[r2SCAN] RuSbTe(001) surface (P2₁), Te-terminated, with Sb beneath: vacuum work function = 4.6 eV
[HSE06] half-Heusler ScPdSb(100) surface, terminated by a half layer of Pd, with ScSb beneath, from the bulk band edges: electron affinity (EA) = 3.3 eV
[HSE06] corundum (Al₂O₃), yttrium replacing aluminum complexed with hafnium replacing aluminum (remark: some electrons of Hf_Al–Y_Al(-2) may be the host's own): total magnetization for charge state q = -2 = 1 Bohr magnetons
[r2SCAN with HSE06 band edges] Sr2MgWO6 (I4/m), Mg on W's site (remark: further charges may be stable): free-to-bound emission linewidth at 300 K (electron capture in charge state -3) = 0.63 eV